Mg2BiAsO6 (space group Cmcm), Cl substituting for O (4-fold site), 1 in 24
functional: r²SCAN
lattice parameter along the a axis: 7.993 Å
cell parameter along the b axis: 12.35 Å
c: 5.496 Å
doped-site bond distance d$_{avg}$, averaged over the 4 nearest neighbours: 2.605 Å
per-atom volume change ΔV/V$_{0}$: 3.485 %

SnHf$_{4}$C$_{2}$Se (space group P-6m2)
functional: r²SCAN
lattice parameter along the a axis: 3.387 Å
c: 13.39 Å
D$_{calc}$: 11.68 g/cm3
nearest-neighbor distance averaged over all atoms: 2.446 Å
shortest nearest-neighbor distance: 2.289 Å